Q: What does RPBE//rev-vdW-DF2 give for the reaction CO2* → CO* + O* on Ir(100) (remark: not checked against measurements)?
A: The energy of reaction with all species adsorbed separately is -1.14 eV.

Q: What does rev-vdW-DF2//r2SCAN+rVV10 give for the reaction Y* + 3 F* + Hhfac(g) → YF2(hfac)(g) + HF(g) at the added Y atom (originally bonded to 6 F) on (010) surface of YF3 with one extra YF3 unit (in-plane supercell area: 1.66 nm2) (remark: r2SCAN+rVV10 missed its lab check on which materials etch)?
A: The net reaction energy per atom removed is 2.27 eV.

Q: What does HISS + one-dimensional multiphonon theory with HSE06 coupling give for a complex of a C atom occupying an O lattice site and a Si atom occupying a Hf lattice site in baddeleyite-type hafnium(IV) oxide (oxygen site having 3 hafnium neighbours, mean distance 2.08 Å, excess of spin-up over spin-down worth 1 μB at charge +3 and 0 μB at charge +2) (remark: it has rearranged away from the named sites; other routes probably dominate; such values missed their lab check badly, and real capture can be far faster)?
A: The σn (direct multiphonon, 300 K, q = +3) is 3.3e-19 cm².

Q: What does rev-vdW-DF2 give for a 5-atom Sn cluster on monolayer 1T-HfS2 (lowest form found, unreacted with the surface) (remark: the same calculation in r2SCAN+rVV10 missed its lab check)?
A: The energy gain per atom on clustering of isolated adatoms (positive if clustering is favourable) is 0.35 eV, the energy to remove one atom from the cluster as an isolated adatom is 0.18 eV and the fragmentation energy into adsorbed clusters of 3 and 2 atoms is 1.49 eV.

Q: What does r²SCAN give for an In atom (neighbours O at 2.09, 2.09, 2.11, 2.17 and 2.43 Å; nearest metal Zn at 2.83 Å; 4.85 Å from the defect) at an O vacancy holding one H (charge 0; as H on metal; the missing O was bonded to 4 Zn; nearest metals Zn at 1.9 Å, Zn at 2.1 Å, Zn at 2.1 Å, Zn at 2.7 Å and Zn at 3.3 Å) in amorphous indium-zinc oxide (1:3 In:Zn) (remark: not checked against measurements; a learned potential made the glass; the structure isn't a minimum in HSE06; it may ionize in a larger cell; this method's Ga and In couplings were 30 to 70% too small in two measured radicals; the isotropic part lacks core polarization; this form is never the stable one in HSE06)?
A: The isotropic ¹¹⁵In HFCC is 120 MHz, the smallest-magnitude principal value of the ¹¹⁵In hyperfine tensor is 119 MHz, the principal ¹¹⁵In hyperfine coupling constant of intermediate magnitude is 119 MHz and the ¹¹⁵In A-tensor principal value (largest by absolute value) is 122 MHz.

Task: estimate the HSE06 result for interstitial H in Ga7AlAs8 (space group F-43m) (an ordered alloy) (remark: a lower state may be missing; spin-orbit coupling matters here, and is left out).
Answer: (-1/+1) transition level above the valence band 0.84 eV and (-1/+1) transition level below the conduction band 0.64 eV

Task: estimate the HSE06 ΔSCF on r2SCAN+rVV10 geometries result for a Si atom (in Cl2Si; bonded to 2 Cl, and to 2 O of the surface) of the adsorbed product of the step O-H* + O-SiCl3* → (O)2SiCl2* + HCl (earlier: SiCl4 binds at O-H and loses Cl as HCl) on am-InGaZnO4 with a surface OH concentration of 6.9 per nm² (surface coverage 0.86 nm⁻²) (remark: its lab check passed, but had no case like this; one small patch, and a learned potential made the glass; the surface is metastable, as it has a lower form; the product may have lower forms).
Answer: Si 2p3/2 BE (vs. E_vac of the adsorbate-free surface, one-point calibration to experiment) 107.55 eV

Task: estimate the rev-vdW-DF2 result for the reaction Rh(CH2CHCH2)* → Rh* + CH2CHCH2* on Al/Rh-terminated RhAl(110) precovered with 3.0 Cl per nm² (periodic surface cell of 1.01 square nanometres) (remark: this method puts whole depositions too far uphill; the layer rearranges into a higher form than its reference, and a lower one may exist).
Answer: energy of reaction with all species adsorbed separately 0.17 eV

Q: What does RPBE give for Co/Cu(111) (single Co adatom, 0.25 ML O) (remark: the same calculation in r2SCAN+rVV10 missed its lab check on metal adatoms; the adatom is metastable, as it's lower once it enters or rearranges the surface; the added element's arrangement is assumed)?
A: The ΔE_ads from the free atom (negative = exothermic) is -3.745 eV.

Task: estimate the PBE0-D3(BJ)/SMD//B3LYP-D4 result for the SiH3-SnH3 + HO2⁻ reaction in aqueous solution (Si–Sn bond oxidation, SiGeSn cluster model) (1 M etchant, +3 explicit H2O, multi-step oxidation) (remark: this method missed its lab check; no saddle was found, so a constrained structure stands in for it; in ωB97M-V/SMD it lies below a neighboring minimum, so is no barrier from that side).
Answer: Gibbs free energy of TS2 (Si–Sn bond cleavage) relative to the separated reactants at 25 °C 20.4 kJ mol⁻¹

Q: What does PBEsol (partly with r2SCAN force constants) + T-matrix and Boltzmann transport give for a Pb atom occupying a Zn lattice site in wurtzite zinc monoxide (neutral defects, 1 × 10²⁰ cm⁻³, directionally averaged) (remark: the same calculation in r2SCAN missed its lab check)?
A: The κL at 200 K is 33.4 W/(m·K), the κL at 400 K is 19.1 W/(m·K) and the κL at 600 K is 13.0 W/(m·K).

Q: What does transition-state theory on r2SCAN+rVV10 give for Hf/Ag(100) (single adatom) (remark: this method missed its lab check on barriers; the prefactor is assumed, and may be tenfold off)?
A: The adatom-surface atom exchange rate per path at 25 °C is 1.5e+06 s⁻¹, the adatom-surface atom exchange rate per path at 100 °C is 2.5e+07 s⁻¹, the adatom-surface atom exchange rate per path at 250 °C is 6.4e+08 s⁻¹ and the adatom-surface atom exchange rate per path at 400 °C is 3.9e+09 s⁻¹.

Task: estimate the TASK result for a V_O–2H complex near the a-SiO2/β-Ga2O3(-201) interface (β-Ga2O3, d = 1.0 Å from interface 1) (remark: one site in one model; a metastable level in HSE06; the passivant doesn't stay bonded at the defect; includes a wider rearrangement of the stack; the same calculation in HSE06 missed its lab check).
Answer: (+4/+3) charge transition level above the VBM of β-Ga2O3 2.94 eV

Task: estimate the r2SCAN+rVV10 result for the reaction O-SiHCl2* + O3 → O-SiCl2(OOOH)* (oxidant's insertion; following O-H* + SiHCl3 → O-SiHCl2* + HCl; the grafted Si is bonded to one O of the surface) on hydroxylated α-cristobalite SiO2(101) with 4.9 single silanols per nm² (1.63 nm² simulation cell) (remark: not checked against measurements; one determinant describes ozone poorly).
Answer: ΔE‡ (from the adsorbed state) 0.40 eV, transition-state energy relative to the separated reactants 0.10 eV, reverse activation energy 3.70 eV and overall energy barrier (largest rise from any state to a later one) 0.40 eV

Q: What does RPBE on r2SCAN geometries give for Ag migration by the interstitial mechanism in NbSi2 (space group P6222) (remark: not checked against measurements)?
A: The barrier to long-range 3D migration is 0.62 eV and the formation energy of the highest transition state for Ag migration, referenced to bulk Ag is 5.51 eV.

Task: estimate the PBEsol result for interstitial Sb in ZrSiO4 (space group I41/amd) (in the lowest form on its migration path) (remark: not checked against measurements).
Answer: relaxation volume in charge state +3 with the Fermi level at the valence band maximum 23.8 Å3 and Ω_rel for q = +3 with EF at the conduction-band minimum 36.2 Å3

Task: estimate the r²SCAN result for β-Ga2O3 (C2/m) with Ta on 4.17% of the Ga sites (1.6×10²¹ cm⁻³) (periodic array of neutral dopants, site beside 6 O, at the undoped r2SCAN lattice, site symmetry m, no spin-orbit coupling) (remark: not checked against measurements).
Answer: Fermi level position with respect to the conduction band edge (EF − Ec) 1.336 eV

Task: estimate the r2SCAN+rVV10 result for the band of the wag of NH2 bonded to Hf and Si (mixed with the twist of NH2 bonded to Hf and Si; the higher in wavenumber of 2 such; one mode per cell) at the reacting site before the step N-H* + N-Hf(NH2)3* → (N)2Hf(NH2)2* + NH3 (earlier: HfCl4 binds at N-H and loses Cl as HCl, then NH3 replaces the grafted group's Cl with NH2, releasing HCl (three times)) on NH2/NH-terminated β-Si3N4(0001) (6.0 NH2 nm⁻², 6.0 NH nm⁻²) (slab model with a cell area of 1.5 nm²) (remark: not checked against measurements).
Answer: IR intensity per cell from the dynamic dipole normal to the surface 20 km/mol

Q: What does r²SCAN give for an O vacancy with added N near the interface of amorphous HfO2 on amorphous In2O3 (2.4 Å into the amorphous In2O3 from interface 1) (remark: one site in one model; the glass itself may hold the carrier; includes a wider rearrangement of the stack; the same calculation in HSE06 missed its lab check)?
A: The thermodynamic charge-state transition energy (+5/+4) measured from the valence band top of amorphous In2O3 is 0.98 eV.

Task: estimate the r²SCAN result for an O atom (bonded to 2 In and 2 Ga; to 1 In and 2 Ga without the defect; 3.27 Å from the defect) at interstitial H (charge -1; as a hydroxyl; nearest metals Ga at 2.5 Å, In at 2.5 Å, In at 2.9 Å, In at 2.9 Å and Ga at 2.9 Å) in amorphous indium-gallium oxide (2:1 In:Ga) (remark: such values missed their lab check; a learned potential made the glass; metals trap two of the electrons, and in HSE06 such forms are almost never as stable as charge +1; includes a lasting rearrangement of the glass).
Answer: ¹⁷O quadrupole coupling constant (C_Q) -1.50 MHz and asymmetry parameter η of the electric field gradient tensor 0.79

Q: What does harmonic transition-state theory on optB88-vdW//rev-vdW-DF2 give for the reaction H2* → 2 H* on Ni/Si-terminated NiSi(010) (axes b < a < c) (remark: the same calculation in rev-vdW-DF2 missed its lab check on barriers)?
A: The log10(kf/s⁻¹) at 200 °C is 9.4, the log10(kf/s⁻¹) at 300 °C is 10.0, the log10(kf/s⁻¹) at 400 °C is 10.4, the log10 of the backward rate constant in site⁻¹ s⁻¹ at 300 °C and unit coverages is 3.0 and the log₁₀ of the surface reaction probability per collision from the gas phase at 300 °C is -4.6.

Q: What does r2SCAN with semicore states give for an O atom (bonded to 3 Ga at 1.81 to 1.96 Å) in amorphous Ga2O3 (defect-free, quenched sample 8) (remark: such values missed their lab check; a learned potential made the glass)?
A: The ¹⁷O quadrupole coupling constant (C_Q) is 5.83 MHz.

Q: What does r2SCAN on HSE06 geometries give for Sn on C's site next to a vacancy of C in C (space group Fd-3m) (charge +1, spin 1/2, about C2h symmetry, nucleus: C with 4 C at 1.54 to 1.56 Å, 4.49 Å from the atom with the most spin, mean of 4 alike) (remark: in a test radical the isotropic part was over 25% off the all-electron value)?
A: The isotropic ¹³C hyperfine coupling constant is 4.13 MHz and the dipolar ¹³C hyperfine coupling constant T (A∥ = a_iso + 2T) is 0.76 MHz.

Task: estimate the rev-vdW-DF2 result for the band of the Si-H stretch of SiH bonded to Ge and two Si (one mode per cell) beside the reacting site before the step BH3(g) → BH2* + H* (at two bonded surface atoms (bare Ge and bare Ge)) on otherwise H-terminated Si(110) (slab model with a cell area of 1.3 nm²) (remark: not checked against measurements).
Answer: IR intensity per cell from the dynamic dipole normal to the surface 10 km/mol

When GaSb (cubic, F-43m) at ambient pressure is measured, a = 6.09 Å (single crystal).
Q: What does r²SCAN give for GaSb (gallium(III) antimonide) (space group F-43m) (with an isotropic external pressure maintained at 4 GPa)?
A: The lattice parameter a is 6.005 angstrom.

Task: estimate the r2SCAN+rVV10 result for the reaction Y-O + NH3 → Y-NH2 + H-O of one molecule with one Y-O bond in Y2O3 in non-crystalline form (attack on the Y of an YO6 unit at one 2.19 Å bond chosen for a low saddle point, leaving O shared by 3 Y at 113° and 124° to that bond) (remark: not checked against measurements; a learned potential made the glass; other bonds change too; the search is unsure in glasses with a metal; includes a lasting rearrangement of the glass).
Answer: energy of the molecular precursor state relative to the gas-phase molecule plus the empty glass -0.38 eV

Q: What does HSE06+rVV10 on r2SCAN+rVV10 geometries give for Cs adatom on a free-standing InSe monolayer containing a single top-layer Se vacancy (remark: the same calculation in r2SCAN+rVV10 missed its lab check)?
A: The adsorption energy at the most stable site, relative to the isolated atom (positive = bound) is 2.61 eV and the most favorable site energy, adatom on the perfect sheet as reference is -0.80 eV.

Task: estimate the RPBE result for diffusion of Te along the Σ11 (113)[1-10] symmetric tilt GB in fcc Rh (remark: the same calculation in r2SCAN missed its lab check).
Answer: Em of the Te–vacancy complex on Rh sites, ∥ [1-10] 1.16 eV and Em of the Te–vacancy complex on Rh sites, ∥ [33-2] 1.95 eV

Task: estimate the r2SCAN-D4/SMD//B3LYP-D4 result for the wet-etch step in which aqueous OH⁻ breaks the Si-Ge bond of the SiGe cluster model SiH2(GeH3)-GeH3 (4 extra explicit H2O, [etchant] = 1 M, direct, adduct-free alternative to the lowest pathway found) (remark: this method missed its lab check; ωB97M-V's barriers for Ge and SiGe are far above those from measured etch rates).
Answer: maximum Gibbs energy rise from the reactants or any minimum to a later transition state at 25 °C 56.5 kJ mol⁻¹

Q: What does r2SCAN+rVV10 give for a parallel bilayer of Sb2Te3 in AbCaB CaBcA stacking (sites lettered from the bottom, anions in capitals)?
A: The interlayer distance between facing atomic planes is 2.993 angstrom, the interlayer shear frequency ωS in the rigid-layer model is 13.6 cm⁻¹ and the rigid-layer compressional mode frequency is 18.2 cm⁻¹.

Q: What does LAK + defect scattering theory give for the reconfigured defect derived from N substituting for Al in Al-Li compound Al3Li (space group Pm-3m) (remark: not checked against measurements; a host atom left its site as it relaxed; another form has nearly the same energy)?
A: The dilute-limit defect resistivity per at.% is 13.2 μΩ cm per at.%.

Task: estimate the HSE06 result for an interstitial Br atom in cubic boron monoarsenide (space group F-43m) (minimum-energy geometry along the jump path) (remark: not checked against measurements).
Answer: lowest eigenvalue of the elastic dipole tensor in charge state +1, with the Fermi level at the VBM (positive for lattice expansion) 10.9 eV, elastic dipole P_mid (intermediate eigenvalue, positive for outward expansion of the crystal), charge +1, EF = VBM 15.5 eV and highest principal component of the elastic dipole tensor, P_max (charge state +1, Fermi level at the valence band maximum, positive for expansion of the host) 51.3 eV